w-AlN, sulfur at the nitrogen position neighboring oxygen at the nitrogen position, charge +1, spin 1/2, about C1 symmetry, nucleus: Al with 4 N at 1.88 to 1.91 Å, 3.25 Å from the atom with the most spin by hybrid DFT (HSE06) (remark: this charge is never the stable one) => quadrupole coupling constant C_Q(²⁷Al) -1.56 MHz, quadrupole asymmetry parameter 0.54, local spin population from Voronoi analysis 0.010 electrons, s-orbital spin population in the atom's PAW sphere 0.003 electrons, spin-up minus spin-down p occupation in the atom's PAW sphere 0.003 electrons, d-orbital spin population in the atom's PAW sphere 0.001 electrons